When the (110) face of HfSnS₄ (Imma, no. 74) (5.2 Å film) is calculated with LDA, the valence band maximum below the vacuum level is 6.05 eV. When the (101̄0) face of 2H-AlP (10.0 Å film) is calculated with PBE+D3(BJ), the valence band maximum below the vacuum level is 5.59 eV.